{"formula": "*CH3C(O)NCH2 → *CH3C(O)NCH + *H over Ru(10-15)", "xc": "harmonic transition-state theory on optB88-vdW//rev-vdW-DF2", "remark": "the same calculation in rev-vdW-DF2 missed its lab check on barriers", "log10 k_fwd (s⁻¹) at 200 °C": 7.6, "log10 k_fwd (s⁻¹) at 300 °C": 8.5, "log10 k_fwd (s⁻¹) at 400 °C": 9.1, "common logarithm of the rate constant of the back reaction in s⁻¹ per site, at 300 °C and unit coverages": 8.0, "log₁₀ of the surface reaction probability per collision from the gas phase at 300 °C": 0.0}
{"formula": "SiH2I2(ads) → SiHI2(ads) + H(ads) on Si-terminated NiSi2(111)", "xc": "harmonic transition-state theory on RPBE//rev-vdW-DF2", "remark": "the reactant is unbound in this method, so this means little", "log10 k_fwd (s⁻¹) at 200 °C": 6.1, "log10 k_fwd (s⁻¹) at 300 °C": 7.3, "log10 k_fwd (s⁻¹) at 400 °C": 8.2}
{"formula": "the reaction CCHCHCHC* → CHCHCHC* + C* on Al/Sc-terminated Al3Sc(111)", "xc": "harmonic transition-state theory on RPBE//rev-vdW-DF2", "log10 k_fwd (s⁻¹) at 200 °C": -2.8, "log10 k_fwd (s⁻¹) at 300 °C": 0.0, "log10 k_fwd (s⁻¹) at 400 °C": 1.9}
{"formula": "*CH3C(CH3)OH → *CH3C(CH3)O + *H over Ir(111)", "xc": "harmonic transition-state theory on r²SCAN+rVV10//rev-vdW-DF2", "remark": "the same calculation in rev-vdW-DF2 missed its lab check on barriers", "log10 k_fwd (s⁻¹) at 200 °C": 6.5, "log10 k_fwd (s⁻¹) at 300 °C": 7.6, "log10 k_fwd (s⁻¹) at 400 °C": 8.4, "common logarithm of the rate constant of the back reaction in s⁻¹ per site, at 300 °C and unit coverages": 5.7}
{"formula": "*CNH2 → *CNH + *H over Mo(321)", "xc": "harmonic transition-state theory on r²SCAN+rVV10//rev-vdW-DF2", "remark": "the same calculation in rev-vdW-DF2 missed its lab check on barriers", "log10 k_fwd (s⁻¹) at 200 °C": 4.9, "log10 k_fwd (s⁻¹) at 300 °C": 6.5, "log10 k_fwd (s⁻¹) at 400 °C": 7.6, "common logarithm of the rate constant of the back reaction in s⁻¹ per site, at 300 °C and unit coverages": -2.4}
{"formula": "*CHCHC(CHC)CHC → *CCHC(CHC)CHC + *H over Ni(111)", "xc": "harmonic transition-state theory on r²SCAN+rVV10//rev-vdW-DF2", "remark": "the same calculation in rev-vdW-DF2 missed its lab check on barriers", "log10 k_fwd (s⁻¹) at 200 °C": 7.8, "log10 k_fwd (s⁻¹) at 300 °C": 8.8, "log10 k_fwd (s⁻¹) at 400 °C": 9.5, "common logarithm of the rate constant of the back reaction in s⁻¹ per site, at 300 °C and unit coverages": 9.1}
{"formula": "the reaction cyclo[CH(CH2CH3)CH2CH2CH2CH2]* → cyclo[C(CH2CH3)CH2CH2CH2CH2]* + H* on Rh(211)", "xc": "harmonic transition-state theory on RPBE//rev-vdW-DF2", "remark": "the reactant is unbound in this method, so this means little", "log10 k_fwd (s⁻¹) at 200 °C": 6.0, "log10 k_fwd (s⁻¹) at 300 °C": 7.1, "log10 k_fwd (s⁻¹) at 400 °C": 7.8}
{"formula": "SiH2N(CH3)2(ads) → SiHN(CH3)2(ads) + H(ads) on Si-terminated TaSi2(10-12)", "xc": "harmonic transition-state theory on r²SCAN+rVV10//rev-vdW-DF2", "remark": "the same calculation in rev-vdW-DF2 missed its lab check on barriers", "log10 k_fwd (s⁻¹) at 200 °C": 8.9, "log10 k_fwd (s⁻¹) at 300 °C": 9.6, "log10 k_fwd (s⁻¹) at 400 °C": 10.2, "common logarithm of the rate constant of the back reaction in s⁻¹ per site, at 300 °C and unit coverages": 8.8}
{"formula": "CH3OH(ads) → CH3(ads) + OH(ads) on Co(0001)", "xc": "harmonic transition-state theory on rev-vdW-DF2", "remark": "this method missed its lab check on barriers; the path may rise further; a lower path, on which other bonds change too, may exist; only an estimate, as no saddle converged", "log10 k_fwd (s⁻¹) at 200 °C": 3.1, "log10 k_fwd (s⁻¹) at 300 °C": 4.6, "log10 k_fwd (s⁻¹) at 400 °C": 5.6, "common logarithm of the rate constant of the back reaction in s⁻¹ per site, at 300 °C and unit coverages": -3.9, "log₁₀ of the surface reaction probability per collision from the gas phase at 300 °C": -6.7}
{"formula": "reaction AlCpI2* → AlI2* + (Cp)* on Al/Ni-terminated NiAl(110)", "xc": "harmonic transition-state theory on r²SCAN+rVV10//rev-vdW-DF2", "remark": "the same calculation in rev-vdW-DF2 missed its lab check on barriers", "log10 k_fwd (s⁻¹) at 200 °C": 11.0, "log10 k_fwd (s⁻¹) at 300 °C": 11.0, "log10 k_fwd (s⁻¹) at 400 °C": 11.0, "common logarithm of the rate constant of the back reaction in s⁻¹ per site, at 300 °C and unit coverages": 9.7, "log₁₀ of the surface reaction probability per collision from the gas phase at 300 °C": 0.0}
{"formula": "the reaction cyclo[CH2CH2CH2CH2CH2CH2]* → cyclo[CH2CH2CH2CH2CH2CH]* + H* on W(110)", "xc": "harmonic transition-state theory on rev-vdW-DF2", "remark": "this method missed its lab check on barriers", "log10 k_fwd (s⁻¹) at 200 °C": 6.8, "log10 k_fwd (s⁻¹) at 300 °C": 7.8, "log10 k_fwd (s⁻¹) at 400 °C": 8.5, "common logarithm of the rate constant of the back reaction in s⁻¹ per site, at 300 °C and unit coverages": 4.3, "log₁₀ of the surface reaction probability per collision from the gas phase at 300 °C": -1.9}
{"formula": "*CH2CHO → *CHCHO + *H over Cu(111)", "xc": "harmonic transition-state theory on rev-vdW-DF2", "remark": "this method missed its lab check on barriers", "log10 k_fwd (s⁻¹) at 200 °C": 2.5, "log10 k_fwd (s⁻¹) at 300 °C": 4.3, "log10 k_fwd (s⁻¹) at 400 °C": 5.6, "common logarithm of the rate constant of the back reaction in s⁻¹ per site, at 300 °C and unit coverages": 6.9}
{"formula": "*Al(C2H5)2 + *RuCl2(CO)3 → *Al(C2H5)2Cl + *RuCl(CO)3 on Al-terminated RuAl(100)", "xc": "harmonic transition-state theory on RPBE//rev-vdW-DF2", "remark": "close to its periodic image, so may depend on the cell's size; no saddle, as the path falls straight to the products", "log10 of the forward reaction rate per site in s⁻¹ at unit coverages and 200 °C": 0.9, "log10 of the forward reaction rate per site in s⁻¹ at unit coverages and 300 °C": 2.7, "log10 of the forward reaction rate per site in s⁻¹ at unit coverages and 400 °C": 3.9, "common logarithm of the rate constant of the back reaction in s⁻¹ per site, at 300 °C and unit coverages": -3.4}
{"formula": "*SiF3I → *SiF2I + *F on the Ni/Si-terminated NiSi(111) facet", "xc": "harmonic transition-state theory on optB88-vdW//rev-vdW-DF2", "remark": "the same calculation in rev-vdW-DF2 missed its lab check on barriers; only an estimate, as no saddle converged", "log10 k_fwd (s⁻¹) at 200 °C": 7.8, "log10 k_fwd (s⁻¹) at 300 °C": 8.5, "log10 k_fwd (s⁻¹) at 400 °C": 9.0, "common logarithm of the rate constant of the back reaction in s⁻¹ per site, at 300 °C and unit coverages": -2.1, "log₁₀ of the surface reaction probability per collision from the gas phase at 300 °C": -3.9}
{"formula": "reaction of adsorbed Mo(OH) with adsorbed H to give adsorbed Mo and adsorbed H2O on the Si-terminated (112) surface of tetragonal MoSi2", "xc": "harmonic transition-state theory on RPBE//rev-vdW-DF2", "remark": "the saddle is only one stage's, and another may be higher; DFT didn't follow the whole path", "log10 of the forward reaction rate per site in s⁻¹ at unit coverages and 200 °C": -5.3, "log10 of the forward reaction rate per site in s⁻¹ at unit coverages and 300 °C": -2.2, "log10 of the forward reaction rate per site in s⁻¹ at unit coverages and 400 °C": 0.0, "common logarithm of the rate constant of the back reaction in s⁻¹ per site, at 300 °C and unit coverages": 12.7}
{"formula": "surface reaction SiH2Cl2(ads) → SiHCl2(ads) + H(ads) on CoSi(100) (Co/Si termination, Co precoverage 20.5 nm⁻²)", "case": "lateral cell area: 1.17 nm²", "xc": "harmonic transition-state theory on r²SCAN+rVV10//rev-vdW-DF2", "remark": "the same calculation in rev-vdW-DF2 missed its lab check on clean surfaces' barriers; the energy of spin polarization is rev-vdW-DF2's; it may split as it lands; the saddle is mainly another motion than the bond's breaking; the slab's lower magnetic state isn't used; further bonds break past the saddle", "log10 k_fwd (s⁻¹) at 200 °C": 10.8, "log10 k_fwd (s⁻¹) at 300 °C": 11.1, "log10 k_fwd (s⁻¹) at 400 °C": 11.3}